α-cristobalite SiO2(101) with 4.9 single silanols per nm², reaction In-O-H* + ZrCl4 → In-O-ZrCl3* + HCl (next cycle's ligand exchange; following O-H* + InMe3 → O-InMe2* + CH4 and then O-InMe2* + H2O → O-InMe(OH)* + CH4 and then O-InMe(OH)* + H2O → O-In(OH)2* + CH4; the grafted In is bonded to one O and one OH of the surface), 1.63 nm² cell by HSE06-D3(BJ)//r2SCAN+rVV10 (remark: the starting surface has a lower form) → E_LUMO of the reacted slab vs. vacuum (any gas-phase product removed) -3.27 eV